| Crystal | Space group | System | Method | Surface energy γ [J/m2] |
|---|---|---|---|---|
| tetragonal PuRu₂Si₂(100) surface | I4/mmm, No. 139 | 6.1 Å thick | DFT-PBEsol | 2.3 |
| tetragonal Rb₂PdH₄(100) surface | P4₂/mnm, No. 136 | 11.6 Å thick | DFT-HSE06 | 0.2 |